CuSn(OH)6 in P-1 was studied in HSE06, where its calculated least direct gap equals 3.86 eV. Al<sub>2</sub>MgSe<sub>4</sub> in P-42m was studied in HSE06, where its calculated least direct gap equals 2.01 eV. TiBaCs<sub>2</sub>Se<sub>5</sub> in Pnma was studied in HSE06, where its calculated least direct gap equals 2.21 eV and its calculated band gap with spin-orbit coupling equals 2.16 eV. SnMnBi<sub>2</sub>S<sub>6</sub> in C2/m was studied in r²SCAN+rVV10, where its calculated least direct gap equals 0.49 eV. Within HSE06, RuY<sub>3</sub>GdI<sub>5</sub> in P4<sub>2</sub>/nnm is found to have a calculated least direct gap of 0.62 eV. Within HSE06, K<sub>3</sub>AsTeS<sub>3</sub> in Pnma is found to have a calculated least direct gap of 2.72 eV, a density of 2.61 g/cm³ and an energy above competing phases of 19 meV/atom. Within r²SCAN+rVV10, HfGa<sub>2</sub>ZnS<sub>6</sub> in C2/m is found to have a calculated least direct gap of 2.07 eV. Within HSE06, Bi<sub>2</sub>Au<sub>3</sub>CsFr<sub>2</sub> in R-3m is found to have a calculated least direct gap of 1.68 eV and a calculated band gap with spin-orbit coupling of 1.44 eV. Within PBEsol, BiRhScLi in F-43m is found to have a calculated least direct gap of 0.42 eV. Within HSE06, OsFeO<sub>4</sub> in P-42<sub>1</sub>m is found to have a calculated least direct gap of 1.57 eV. CrCaSb in P4/nmm was studied in HSE06, where its calculated least direct gap equals 0.57 eV. Within r²SCAN+rVV10, La<sub>2</sub>SbO<sub>5</sub> in P-1 is found to have a calculated least direct gap of 3.36 eV.